We ran r2SCAN, with independent particles on O20Sn7Ti3 (space group Cmmm) (gap: own, wavelength: 633, height: 127) and found that its highest principal refractive index n_max (633 nm) is 2.38.

We ran r2SCAN+rVV10 on S2SeZn3 (space group Fdd2) and found that its volume per atom is 20.3 Å³/atom.

When K2ZrTe3 (space group P21/c) is calculated with r2SCAN's bands fitted to HSE06's (with spin-orbit coupling), the input bandgap (HSE06+SOC) is 0.63 eV.

When Ga2SiO5 (space group Pnnm) is calculated with r2SCAN, the volume per atom is 11.6 Å³/atom.

We ran r2SCAN+rVV10 on As2MgSr2 (space group Ibam) and found that its magnetization M is 0.00 μB/atom.

We ran r2SCANh on O5Pr2S2Ti2 (space group I4/mmm) (remark: 4f levels left out) and found that its computed E_g (direct) is 1.93 eV and its computed fundamental gap including spin–orbit effects is 1.85 eV.

When α-praseodymium metaborate is calculated with HSE06 (remark: 4f levels left out), the computed E_g (direct) is 7.46 eV.

When Ge3Se2Te (space group C2/m) is calculated with r2SCAN+rVV10, the density ρ is 5.46 g/cm^3, the formation energy ΔE_cp relative to the most competing phases is 9 meV atom⁻¹ and the cohesive energy of the solid is 3.52 eV per atom.

When Bi2CeO4Se (space group P4/mmm) is calculated with r2SCAN+rVV10, the density ρ is 8.82 g/cm^3, the formation energy ΔE_cp relative to the most competing phases is 18 meV atom⁻¹ and the cohesive energy of the solid is 5.04 eV per atom.

When TaZn3 (space group Pm-3m) is calculated with r2SCAN, from the Fermi surface, the ⟨ħω_p⟩ is 4.87 eV.

We ran PBEsol, for the best-conducting or the mean polarisation on KSmB12 (space group Fm-3m) (wavelength: 633, thickness: 10) and found that its lowest plasmon energy for the most conductive or the average polarisation is 0.68 eV and its photon energy for an interband contribution of 1 to the imaginary permittivity (light polarized along the best-conducting direction or polarization-averaged) is 1.68 eV.

When InS3Sm (space group Pmc2_1) is calculated with r2SCAN+rVV10 (remark: 4f moments left out), the magnetization M is 0.00 μB/atom.

When S3ScTb (space group Pnma) is calculated with r2SCAN+rVV10, the shear modulus is 41 GPa and the E-modulus is 105 GPa.

We ran r2SCAN on O8SrTe3 (space group P4_2/m) and found that its shear modulus is 30 GPa and its E-modulus is 81 GPa.

When Cu3GaZn4 (space group P-6m2) is calculated with r2SCAN, the density ρ is 8.33 g/cm^3, the formation energy ΔE_cp relative to the most competing phases is 53 meV atom⁻¹, the cohesive energy of the solid is 2.62 eV per atom and the density of states at the Fermi level is 0.21 per eV per atom.

When Ti5Au2C3 (space group R-3m) is calculated with r2SCAN, the incompressibility is 182 GPa.